crystal  symmetry  theory  CIELAB lightness L*  colour parameter a*  yellowness (b*)  CIE 1976 a,b chroma
MgSi  #63  r²SCAN  69  1  -13  13
Sc4Ge3  #220  r²SCAN  75  -2  5  5